Task: estimate the ωB97X-D3(BJ) result for the product complex of the gas-phase ligand exchange Rh(hfac)(CO)2 + BH3 → RhH(CO)2 + BH2OC(CF3)(CHC(CF3)(O)) (singlet; hfac: hexafluoroacetylacetonate).
Answer: Rh-O internuclear distance for the bond broken in going from reactants to products 2.91 angstrom, rhodium-oxygen bond order from Mayer analysis for the bond that the reaction breaks 0.09, B-H internuclear distance for the bond broken in going from reactants to products 4.99 angstrom, boron-hydrogen bond order from Mayer analysis for the bond that the reaction breaks 0.00, Rh–H distance (bond formed in the reaction) 1.57 angstrom and Rh-H Mayer bond order (bond formed by the reaction) 0.85

Q: What does ωB97X-D3(BJ) give for the transition state of the gas-phase silylation Rh(hfac)(CO)2 + SiH2Cl2 → Rh(SiHCl2)(CO)2 + Hhfac (singlet path, step 2 of 2; Hhfac: hexafluoroacetylacetone (enol), hfac: hexafluoroacetylacetonate)?
A: The Rh-O internuclear distance for the bond broken in going from reactants to products is 2.02 angstrom, the rhodium-oxygen bond order from Mayer analysis for the bond that the reaction breaks is 0.43, the H-Si internuclear distance for the bond broken in going from reactants to products is 2.59 angstrom, the hydrogen-silicon bond order from Mayer analysis for the bond that the reaction breaks is 0.04, the Rh–Si distance (bond formed in the reaction) is 2.31 angstrom and the Rh-Si Mayer bond order (bond formed by the reaction) is 0.89.